Relaxed structures from a DFT study of the gas-phase abstraction Mo(N(CH3)2)4 + CH3 → Mo(CH3NCH2)(N(CH3)2)3 + CH4

They can include metastable forms and fragments. Learned potentials proposed many of the starting structures.

The reactants' complex (9 C, 27 H, 1 Mo and 4 N atoms, doublet), relaxed in ωB97X-D3(BJ):
41
pbc="F F F"
Mo 0.177 0.156 0.113
C 1.014 -1.038 -2.578
H -0.08 -1.1 -2.628
H 1.374 -0.463 -3.456
H 1.411 -2.066 -2.684
N 1.446 -0.458 -1.318
C 2.892 -0.511 -1.237
H 3.371 0.193 -1.949
H 3.27 -1.521 -1.491
H 3.252 -0.266 -0.229
C 1.016 -2.707 0.67
H 1.941 -2.359 0.201
H 1.279 -3.227 1.61
H 0.541 -3.449 0
N 0.12 -1.596 0.952
C -1.04 -2.06 1.705
H -1.584 -2.847 1.147
H -0.727 -2.499 2.671
H -1.73 -1.233 1.906
C -1.834 2.133 1.426
H -2.109 2.303 0.38
H -2.755 1.941 2.011
H -1.395 3.074 1.815
N -0.889 1.04 1.546
C -0.408 0.961 2.916
H -1.249 0.829 3.624
H 0.278 0.11 3.041
H 0.13 1.883 3.214
C -2.525 0.359 -1.134
H -3.18 1.245 -1.245
H -2.818 -0.362 -1.923
H -2.738 -0.1 -0.158
N -1.121 0.702 -1.244
C -0.813 1.384 -2.485
H 0.263 1.593 -2.551
H -1.111 0.797 -3.375
H -1.352 2.35 -2.533
C 1.712 1.528 0.715
H 1.279 2.462 1.105
H 2.271 1.052 1.54
H 2.419 1.769 -0.09
